Computed values

HSE06 predicts that silver incorporated on the silicon sublattice in 4H-silicon carbide (on the 2b site with 4 C neighbours at a mean 1.89 Å) (remark: less sure for a partly filled d or f shell; the host's gap may be too narrow) has a triple acceptor level (2−/3−) above Ev of 2.48 eV and a triple acceptor level (2−/3−) below Ec of 0.66 eV.
DD-RSH-CAM predicts that chlorine in an interstitial position in h-boron nitride (remark: a lower state may be missing; this method missed its lab check) has a donor level (+/0) above Ev of 1.94 eV, a donor level (+/0) below Ec of 4.79 eV, an acceptor level (0/−) above Ev of 2.51 eV and an acceptor level (0/−) below Ec of 4.22 eV.
DD-r²SCAN predicts that a silicon–nitrogen divacancy in β-silicon nitride (on the N site with 3 Si neighbours at a mean 1.73 Å, net spin 1 μB at charge 0 and 0 μB at charge -1, in a metastable form at charge -1) has an acceptor level (0/−) above Ev of 2.30 eV and an acceptor level (0/−) below Ec of 4.65 eV.
r²SCAN+rVV10 with HSE06 band edges predicts that interstitial C in ZnTe (space group F-43m) (remark: a lower state may be missing; spin-orbit coupling matters here, and is left out) has a donor level (+/0) above Ev of 0.61 eV, a donor level (+/0) below Ec of 1.72 eV, an acceptor level (0/−) above Ev of 1.22 eV, an acceptor level (0/−) below Ec of 1.10 eV, a double acceptor level (−/2−) above Ev of 2.01 eV and a double acceptor level (−/2−) below Ec of 0.31 eV.
DD-r²SCAN predicts that hydrogen in an interstitial position adjacent to iron in an interstitial position in silicon (Si) (net spin 2 μB at charge +1 and 3 μB at charge 0, in a metastable form at charge 0) has a donor level (+/0) above Ev of 0.78 eV and a donor level (+/0) below Ec of 0.37 eV.
DD-RSH-CAM gives phosphorus incorporated on the carbon sublattice in silicon carbodiimide nitride (Si2CN4) (space group Aea2, no. 41) (remark: this method missed its lab check) a donor level (+/0) above Ev of 2.44 eV, a donor level (+/0) below Ec of 5.03 eV, an acceptor level (0/−) above Ev of 3.22 eV and an acceptor level (0/−) below Ec of 4.25 eV.
PBEsol on r²SCAN geometries gives interstitial Co in amorphous SiO2 (mean over cells' lowest sites) (remark: not checked against measurements; a learned potential made the glass; this method may prefer other sites) a donor level (+/0) above Ev of 3.22 eV and an acceptor level (0/−) above Ev of 4.42 eV.
r²SCAN+rVV10 gives S on O's site in free-standing monolayer SnO (remark: the same atoms are lower as another defect; such values missed their lab check) a double donor level (2+/+) above Ev of -0.76 eV, a double donor level (2+/+) below Ec of 4.18 eV and a (+2/+1) transition level referenced to vacuum of -6.61 eV.
DD-RSH-CAM gives interstitial As in HfZrO4 (space group P-1) (an ordered alloy) (remark: a lower state may be missing; an unsure finite-size correction; this method missed its lab check) a transition level (5+/3+) above Ev of 2.00 eV and a transition level (5+/3+) below Ec of 4.51 eV.
rev-vdW-DF2 predicts that Sn-for-Se substitution in a freestanding monolayer of InSe (remark: such values missed their lab check) has a double donor level (2+/+) above Ev of -0.69 eV, a double donor level (2+/+) below Ec of 2.15 eV, a (+2/+1) transition level referenced to vacuum of -6.85 eV, a donor level (+/0) above Ev of 0.06 eV, a donor level (+/0) below Ec of 1.41 eV and a (+1/0) transition level referenced to vacuum of -6.10 eV.
DD-r²SCAN predicts that Ca on Zr's site in monoclinic ZrO2 (space group P21/c) (net spin 1 μB at charge -1 and 0 μB at charge -2) (remark: one charge is never the lowest (negative U)) has a double acceptor level (−/2−) above Ev of 1.31 eV and a double acceptor level (−/2−) below Ec of 4.70 eV.
HISS gives Mg on Si's site in alpha-quartz SiO2 (space group P3221) (net spin 1 μB at charge +1 and 0 μB at charge 0) (remark: it has rearranged away from the named sites; the same atoms are lower as another defect; this method missed its lab check) a donor level (+/0) above Ev of 1.85 eV and a donor level (+/0) below Ec of 7.12 eV.
PBEsol on r²SCAN geometries gives an extra Mo atom in OSG (SiCOH) with a methyl group on every Si (mean over cells' lowest sites) (remark: not checked against measurements; the glass is a bond-switching model) a double donor level (2+/+) above Ev of 1.42 eV and a donor level (+/0) above Ev of 2.87 eV.
r²SCAN with HSE06 band edges + a hydrogenic model with r²SCAN's band mass gives sodium in an interstitial position in β-gallium oxide (remark: a lower state may be missing; the host's gap may be too narrow) a donor level (+/0) above Ev of 4.17 eV and a donor level (+/0) below Ec of 0.03 eV.
rev-vdW-DF2 predicts that vanadium occupying one Mo lattice site in 2H-MoS2 (free-standing monolayer, εxx = εyy = +2%) (remark: such values missed their lab check) has a donor level (+/0) above Ev of -0.26 eV, a donor level (+/0) below Ec of 1.58 eV, a (+1/0) transition level referenced to vacuum of -6.32 eV, an acceptor level (0/−) above Ev of 0.50 eV, an acceptor level (0/−) below Ec of 0.81 eV and a (0/-1) transition level referenced to vacuum of -5.55 eV.
HSE06 gives a missing oxygen atom adjacent to carbon incorporated on the oxygen sublattice in hafnium oxide (HfO2) (space group Pca21, no. 29) (in its lowest form at each charge) (remark: its two charges lie on unlike sites or axes; not checked against measurements) a transition level (2−/4−) above Ev of 5.60 eV.
r²SCAN+rVV10 with HSE06 band edges predicts that arsenic incorporated on the cadmium sublattice in wurtzite cadmium sulfide (space group P63mc, no. 186) has a donor level (+/0) above Ev of 1.87 eV and a donor level (+/0) below Ec of 0.36 eV.
G₀W₀@r²SCAN + r²SCAN+rVV10 relaxation energies gives boron in an interstitial position in ordered GeSe0.75S0.25 (space group P-1, no. 2) (an ordered alloy) (remark: a lower state may be missing; a charge may not be stable; not converged with the cell's size; not checked against measurements) a double acceptor level (−/2−) above Ev of 1.00 eV and a triple acceptor level (2−/3−) above Ev of 1.19 eV.
dielectric-dependent range-separated hybrid r²SCAN predicts that Sc adsorbed on free-standing single-layer 2H-WS2 (remark: such values missed their lab check) has a double donor level (2+/+) above Ev of 0.60 eV, a double donor level (2+/+) below Ec of 2.32 eV, a (+2/+1) transition level referenced to vacuum of -5.83 eV, a donor level (+/0) above Ev of 1.96 eV, a donor level (+/0) below Ec of 0.97 eV and a (+1/0) transition level referenced to vacuum of -4.48 eV.
HSE06 predicts that oxygen interstitial (O_i) in amorphous Ga-Zn oxide with Ga:Zn = 1:5 (at a site where it rests at charge 0 as a peroxide ion, with O bonded to Zn at 1.94 Å, Zn at 2.00 Å, and O bonded to Zn at 1.96 Å, Zn at 1.97 Å) (remark: a learned potential made the glass; not checked against measurements, and a related check on crystals missed; one site in one model) has a transition level (0/2−) above Ev of 1.45 eV.
G₀W₀@r²SCAN + r²SCAN relaxation energies gives platinum in an interstitial position in cubic yttrium oxide (remark: a lower state may be missing; spin-orbit coupling matters here, and is left out; less sure for a partly filled d or f shell; an unsure finite-size correction; a charge may not be stable; the host's gap may be too narrow; not converged with the cell's size; not checked against measurements) a triple donor level (3+/2+) above Ev of 1.59 eV.
DD-RSH-CAM + a hydrogenic model with r²SCAN's band mass predicts that Ge on Zn's site in wurtzite ZnO (space group P63mc) (remark: the host's gap may be too wide) has a double donor level (2+/+) above Ev of 3.81 eV, a double donor level (2+/+) below Ec of 0.13 eV, a donor level (+/0) above Ev of 3.91 eV and a donor level (+/0) below Ec of 0.03 eV.
HSE06 predicts that iridium incorporated on the gallium sublattice in gallium arsenide (GaAs) (remark: spin-orbit coupling matters here, and is left out; less sure for a partly filled d or f shell) has a donor level (+/0) above Ev of 0.48 eV, a donor level (+/0) below Ec of 0.88 eV, an acceptor level (0/−) above Ev of 0.99 eV and an acceptor level (0/−) below Ec of 0.36 eV.
DD-r²SCAN predicts that a substitutional oxygen dopant in germanium (Ge) (net spin 1 μB at charge -1 and 0 μB at charge -2) (remark: it has rearranged away from the named sites) has a double acceptor level (−/2−) above Ev of 0.56 eV and a double acceptor level (−/2−) below Ec of 0.15 eV.
G₀W₀@r²SCAN + r²SCAN relaxation energies predicts that copper in an interstitial position in hexagonal lanthanum oxide (space group P-3m1, no. 164) (remark: a lower state may be missing; less sure for a partly filled d or f shell; r2SCAN misplaces the host's 4f levels; the host's gap may be too narrow; not converged with the cell's size; not checked against measurements) has a triple donor level (3+/2+) above Ev of 1.00 eV, a double donor level (2+/+) above Ev of 1.24 eV and a transition level (+/−) above Ev of 4.22 eV.
r2SCAN gives interstitial O in amorphous In-Ga-Zn oxide (In:Ga:Zn = 3:1:2) (at a site where it rests at charge 0 as a peroxide ion, with O bonded to Ga at 1.92 Å, Zn at 1.98 Å, and O bonded to Ga at 2.02 Å, Ga at 2.09 Å) (remark: a learned potential made the glass; not checked against measurements, and a related check on crystals missed; one site in one model) a transition level (0/2−) above Ev of 0.62 eV.
DD-r²SCAN predicts that an oxygen–aluminum divacancy in rhombohedral lanthanum aluminate (space group R-3c, no. 167) (in its lowest form at each charge) (remark: not checked against measurements) has a double acceptor level (−/2−) above Ev of 4.74 eV.
r2SCAN predicts that calcium incorporated on the aluminum sublattice in aluminum nitride (AlN) (net spin 1 μB at charge 0 and 0 μB at charge -1) (remark: this method missed its lab check) has an acceptor level (0/−) above Ev of 0.59 eV and an acceptor level (0/−) below Ec of 4.31 eV.
dielectric-dependent range-separated hybrid r²SCAN predicts that Sn on S's site in free-standing monolayer SnS (puckered) (remark: an unsure charge correction; such values missed their lab check) has a double acceptor level (−/2−) above Ev of 2.37 eV, a double acceptor level (−/2−) below Ec of 0.71 eV and a (-1/-2) transition level referenced to vacuum of -3.30 eV.
DD-RSH-CAM gives arsenic incorporated on the tungsten sublattice in 2H-tungsten diselenide (remark: this method missed its lab check) an acceptor level (0/−) above Ev of 0.57 eV and an acceptor level (0/−) below Ec of 0.94 eV.
r²SCAN with HSE06 band edges gives Sc on Mg's site in rutile MgF2 (space group P42/mnm) (remark: less sure for a partly filled d or f shell; the host's gap may be too narrow; this method missed its lab check) a donor level (+/0) above Ev of 7.69 eV and a donor level (+/0) below Ec of 1.78 eV.
PBEsol on r²SCAN geometries gives an extra Cu atom in amorphous SiBCN with 8% H (mean over cells' lowest sites) (remark: not checked against measurements; the glass is a bond-switching model; the guest binds to a flaw of the glass in some cells; a charge between them is left out, as it didn't stay on the guest) a transition level (+/−) above Ev of 0.90 eV.